Computed values

r²SCAN+rVV10 gives WTe3O12 (R-3, no. 148) a formation energy of -1.3 eV per atom.
r²SCAN with hybrid band edges predicts that an a-Al0.8La0.2O1.5/GaN stack (remark: a learned potential made the glass) has a hole barrier of 1.23 eV.
r²SCAN+rVV10 gives R-3m PdCoO2(0001) on P-6m2 ZrTe(10-11) a shortest distance across of 1.94 Å.
r²SCAN gives the CoSi2/CdS(10-10) contact an interface energy of 1.67 J/m².
r²SCAN+rVV10 with HSE06 band edges gives the tetragonal MgF2(110)/cubic CuI(110) heterointerface a valence offset (film less substrate) of -6.05 eV and a conduction offset (film less substrate) of 1.03 eV.
r²SCAN+rVV10 with HSE06 band edges predicts that the 4H-CdBr2(0001) [4H polytype]/cubic RbBr(100) heterointerface has a valence offset (film less substrate) of -1.39 eV and a conduction offset (film less substrate) of -2.86 eV.
r²SCAN+rVV10 with HSE06 band edges gives Fm-3m Pt(110) on Ia-3 Pr2O3(110) (remark: this method failed a lab check: a barrier's change between two metals on one substrate; 4f levels left out) an electron barrier of 2.15 eV and a hole barrier of 2.89 eV.
r²SCAN+rVV10 gives tetragonal SnO(001) on orthorhombic Ta3I7(001) a work of separation of 0.165 J/m², a shortest distance across of 3.93 Å and an interface dipole of -0.589 eV.